Calculated properties

Formula	Space group	Method	Result
SrLaNiRuO<sub>6</sub>	Pc	r2SCAN+U	Sr rms displacement from equilibrium along a, ⟨u_a²⟩^(1/2), at 298 K 0.080 angstrom; rms displacement u<sub>rms</sub> of Sr along [010] at T = 298 K 0.083 angstrom; root mean square atomic displacement (Sr, ∥ c, 298 K) 0.078 angstrom; La rms displacement from equilibrium along a, ⟨u_a²⟩^(1/2), at 298 K 0.076 angstrom; rms displacement u<sub>rms</sub> of La along [010] at T = 298 K 0.079 angstrom; root mean square atomic displacement (La, ∥ c, 298 K) 0.074 angstrom
Ca<sub>3</sub>Ce<sub>2</sub>ZrN<sub>6</sub>	C2/m	r²SCAN	Zr rms displacement from equilibrium along a, ⟨u_a²⟩^(1/2), at 298 K 0.062 angstrom; rms displacement u<sub>rms</sub> of Zr along [010] at T = 298 K 0.063 angstrom; root mean square atomic displacement (Zr, ∥ c, 298 K) 0.071 angstrom; N rms displacement from equilibrium along a, ⟨u_a²⟩^(1/2), at 298 K 0.081 angstrom; rms displacement u<sub>rms</sub> of N along [010] at T = 298 K 0.081 angstrom; root mean square atomic displacement (N, ∥ c, 298 K) 0.077 angstrom
β-Cu<sub>2</sub>HgI<sub>4</sub>	-	r2SCAN+rVV10	root mean square atomic displacement (Cu, ∥ c, 298 K) 0.178 angstrom; rms vibrational amplitude of copper in a direction perpendicular to c at 298 K 0.170 angstrom; root mean square atomic displacement (Hg, ∥ c, 298 K) 0.166 angstrom; rms vibrational amplitude of mercury in a direction perpendicular to c at 298 K 0.182 angstrom; root mean square atomic displacement (I, ∥ c, 298 K) 0.151 angstrom; rms vibrational amplitude of iodine in a direction perpendicular to c at 298 K 0.142 angstrom
K<sub>2</sub>Cd<sub>2</sub>O<sub>3</sub>	P2<sub>1</sub>/c	r²SCAN	O rms displacement from equilibrium along a, ⟨u_a²⟩^(1/2), at 298 K 0.142 angstrom; rms displacement u<sub>rms</sub> of O along [010] at T = 298 K 0.135 angstrom; root mean square atomic displacement (O, ∥ c, 298 K) 0.128 angstrom
orthorhombic CaMoO<sub>3</sub>	-	r2SCAN+U	O rms displacement from equilibrium along a, ⟨u_a²⟩^(1/2), at 298 K 0.079 angstrom; rms displacement u<sub>rms</sub> of O along [010] at T = 298 K 0.082 angstrom; root mean square atomic displacement (O, ∥ c, 298 K) 0.080 angstrom
D023 MnPd<sub>3</sub>	-	r²SCAN	root mean square atomic displacement (Mn, ∥ c, 298 K) 0.082 angstrom; rms vibrational amplitude of manganese in a direction perpendicular to c at 298 K 0.081 angstrom; root mean square atomic displacement (Pd, ∥ c, 298 K) 0.076 angstrom; rms vibrational amplitude of palladium in a direction perpendicular to c at 298 K 0.075 angstrom
Ca<sub>3</sub>GeSe<sub>4</sub>	Pmm2	r2SCAN+rVV10	Se rms displacement from equilibrium along a, ⟨u_a²⟩^(1/2), at 298 K 0.096 angstrom; rms displacement u<sub>rms</sub> of Se along [010] at T = 298 K 0.098 angstrom; root mean square atomic displacement (Se, ∥ c, 298 K) 0.098 angstrom
ordered Ge<sub>0.5</sub>Si<sub>0.5</sub>As<sub>0.5</sub>P<sub>0.5</sub>	P3m1	r2SCAN+rVV10	root mean square atomic displacement (P, ∥ c, 298 K) 0.121 angstrom; rms vibrational amplitude of phosphorus in a direction perpendicular to c at 298 K 0.085 angstrom
SrPd<sub>2</sub>Ge<sub>2</sub>	I4/mmm	r²SCAN	root mean square atomic displacement (Sr, ∥ c, 298 K) 0.094 angstrom; rms vibrational amplitude of strontium in a direction perpendicular to c at 298 K 0.096 angstrom; root mean square atomic displacement (Pd, ∥ c, 298 K) 0.096 angstrom; rms vibrational amplitude of palladium in a direction perpendicular to c at 298 K 0.126 angstrom; root mean square atomic displacement (Ge, ∥ c, 298 K) 0.104 angstrom; rms vibrational amplitude of germanium in a direction perpendicular to c at 298 K 0.104 angstrom
ordered ZnSe<sub>0.8</sub>S<sub>0.2</sub>	R3m	r²SCAN	root mean square atomic displacement (Zn, ∥ c, 298 K) 0.111 angstrom; rms vibrational amplitude of zinc in a direction perpendicular to c at 298 K 0.111 angstrom; root mean square atomic displacement (Se, ∥ c, 298 K) 0.095 angstrom; rms vibrational amplitude of selenium in a direction perpendicular to c at 298 K 0.096 angstrom; root mean square atomic displacement (S, ∥ c, 298 K) 0.094 angstrom; rms vibrational amplitude of sulfur in a direction perpendicular to c at 298 K 0.093 angstrom
Sr2NdSbO6	P21/c	r²SCAN	Sb rms displacement from equilibrium along a, ⟨u_a²⟩^(1/2), at 298 K 0.055 angstrom; rms displacement u<sub>rms</sub> of Sb along [010] at T = 298 K 0.054 angstrom; root mean square atomic displacement (Sb, ∥ c, 298 K) 0.054 angstrom; O rms displacement from equilibrium along a, ⟨u_a²⟩^(1/2), at 298 K 0.092 angstrom; rms displacement u<sub>rms</sub> of O along [010] at T = 298 K 0.094 angstrom; root mean square atomic displacement (O, ∥ c, 298 K) 0.094 angstrom
Sr<sub>2</sub>CuO<sub>3</sub>	Immm	r²SCAN	Sr rms displacement from equilibrium along a, ⟨u_a²⟩^(1/2), at 298 K 0.074 angstrom; rms displacement u<sub>rms</sub> of Sr along [010] at T = 298 K 0.077 angstrom; root mean square atomic displacement (Sr, ∥ c, 298 K) 0.069 angstrom; Cu rms displacement from equilibrium along a, ⟨u_a²⟩^(1/2), at 298 K 0.081 angstrom; rms displacement u<sub>rms</sub> of Cu along [010] at T = 298 K 0.062 angstrom; root mean square atomic displacement (Cu, ∥ c, 298 K) 0.063 angstrom
Zn2SeS	P3m1	r²SCAN	root mean square atomic displacement (Zn, ∥ c, 298 K) 0.106 angstrom; rms vibrational amplitude of zinc in a direction perpendicular to c at 298 K 0.108 angstrom; root mean square atomic displacement (Se, ∥ c, 298 K) 0.090 angstrom; rms vibrational amplitude of selenium in a direction perpendicular to c at 298 K 0.095 angstrom; root mean square atomic displacement (S, ∥ c, 298 K) 0.091 angstrom; rms vibrational amplitude of sulfur in a direction perpendicular to c at 298 K 0.092 angstrom
Ba<sub>2</sub>ZnBiP	P2<sub>1</sub>/m	r2SCAN+rVV10	Bi rms displacement from equilibrium along a, ⟨u_a²⟩^(1/2), at 298 K 0.121 angstrom; rms displacement u<sub>rms</sub> of Bi along [010] at T = 298 K 0.101 angstrom; root mean square atomic displacement (Bi, ∥ c, 298 K) 0.129 angstrom; P rms displacement from equilibrium along a, ⟨u_a²⟩^(1/2), at 298 K 0.115 angstrom; rms displacement u<sub>rms</sub> of P along [010] at T = 298 K 0.107 angstrom; root mean square atomic displacement (P, ∥ c, 298 K) 0.121 angstrom
Ca<sub>2</sub>Pt<sub>3</sub>O<sub>8</sub>	C2/m	r²SCAN	Ca rms displacement from equilibrium along a, ⟨u_a²⟩^(1/2), at 298 K 0.081 angstrom; rms displacement u<sub>rms</sub> of Ca along [010] at T = 298 K 0.078 angstrom; root mean square atomic displacement (Ca, ∥ c, 298 K) 0.082 angstrom; Pt rms displacement from equilibrium along a, ⟨u_a²⟩^(1/2), at 298 K 0.070 angstrom; rms displacement u<sub>rms</sub> of Pt along [010] at T = 298 K 0.056 angstrom; root mean square atomic displacement (Pt, ∥ c, 298 K) 0.058 angstrom
Ag<sub>2</sub>PbO<sub>2</sub>	C2/c	r²SCAN	O rms displacement from equilibrium along a, ⟨u_a²⟩^(1/2), at 298 K 0.110 angstrom; rms displacement u<sub>rms</sub> of O along [010] at T = 298 K 0.141 angstrom; root mean square atomic displacement (O, ∥ c, 298 K) 0.117 angstrom
La<sub>2</sub>CuInS<sub>5</sub>	Cmc2<sub>1</sub>	r²SCAN	La rms displacement from equilibrium along a, ⟨u_a²⟩^(1/2), at 298 K 0.075 angstrom; rms displacement u<sub>rms</sub> of La along [010] at T = 298 K 0.086 angstrom; root mean square atomic displacement (La, ∥ c, 298 K) 0.095 angstrom; Cu rms displacement from equilibrium along a, ⟨u_a²⟩^(1/2), at 298 K 0.113 angstrom; rms displacement u<sub>rms</sub> of Cu along [010] at T = 298 K 0.126 angstrom; root mean square atomic displacement (Cu, ∥ c, 298 K) 0.109 angstrom
ZrW2O8	C2/m	r2SCAN+rVV10	Zr rms displacement from equilibrium along a, ⟨u_a²⟩^(1/2), at 298 K 0.091 angstrom; rms displacement u<sub>rms</sub> of Zr along [010] at T = 298 K 0.074 angstrom; root mean square atomic displacement (Zr, ∥ c, 298 K) 0.107 angstrom; W rms displacement from equilibrium along a, ⟨u_a²⟩^(1/2), at 298 K 0.094 angstrom; rms displacement u<sub>rms</sub> of W along [010] at T = 298 K 0.074 angstrom; root mean square atomic displacement (W, ∥ c, 298 K) 0.091 angstrom
Mn6Si2B	P-62m	r²SCAN	root mean square atomic displacement (Mn, ∥ c, 298 K) 0.067 angstrom; rms vibrational amplitude of manganese in a direction perpendicular to c at 298 K 0.063 angstrom; root mean square atomic displacement (Si, ∥ c, 298 K) 0.081 angstrom; rms vibrational amplitude of silicon in a direction perpendicular to c at 298 K 0.064 angstrom; root mean square atomic displacement (B, ∥ c, 298 K) 0.066 angstrom; rms vibrational amplitude of boron in a direction perpendicular to c at 298 K 0.089 angstrom
LiPrO<sub>2</sub>	P2<sub>1</sub>/c	r²SCAN	O rms displacement from equilibrium along a, ⟨u_a²⟩^(1/2), at 298 K 0.079 angstrom; rms displacement u<sub>rms</sub> of O along [010] at T = 298 K 0.078 angstrom; root mean square atomic displacement (O, ∥ c, 298 K) 0.084 angstrom
ordered Rb<sub>0.5</sub>K<sub>0.5</sub>ZnSb	P-3m1	r2SCAN+rVV10	root mean square atomic displacement (Sb, ∥ c, 298 K) 0.159 angstrom; rms vibrational amplitude of antimony in a direction perpendicular to c at 298 K 0.100 angstrom
CuMg<sub>2</sub>AlSe<sub>4</sub>	I-42m	r²SCAN	root mean square atomic displacement (Cu, ∥ c, 298 K) 0.149 angstrom; rms vibrational amplitude of copper in a direction perpendicular to c at 298 K 0.140 angstrom; root mean square atomic displacement (Mg, ∥ c, 298 K) 0.116 angstrom; rms vibrational amplitude of magnesium in a direction perpendicular to c at 298 K 0.118 angstrom; root mean square atomic displacement (Al, ∥ c, 298 K) 0.100 angstrom; rms vibrational amplitude of aluminum in a direction perpendicular to c at 298 K 0.103 angstrom
TiTa<sub>2</sub>C<sub>3</sub>	Immm	r²SCAN	C rms displacement from equilibrium along a, ⟨u_a²⟩^(1/2), at 298 K 0.056 angstrom; rms displacement u<sub>rms</sub> of C along [010] at T = 298 K 0.056 angstrom; root mean square atomic displacement (C, ∥ c, 298 K) 0.056 angstrom
CaAl<sub>2</sub>O(BO<sub>3</sub>)<sub>2</sub>	R-3c	r²SCAN	root mean square atomic displacement (Ca, ∥ c, 298 K) 0.089 angstrom; rms vibrational amplitude of calcium in a direction perpendicular to c at 298 K 0.088 angstrom; root mean square atomic displacement (Al, ∥ c, 298 K) 0.080 angstrom; rms vibrational amplitude of aluminum in a direction perpendicular to c at 298 K 0.075 angstrom; root mean square atomic displacement (B, ∥ c, 298 K) 0.093 angstrom; rms vibrational amplitude of boron in a direction perpendicular to c at 298 K 0.074 angstrom